r2SCAN+rVV10 predicts that a (11-20)-oriented surface of rhombohedral ScMgS2 (R-3m) (thickness t = 3.6 Å) has a surface energy of 1.08 J/m².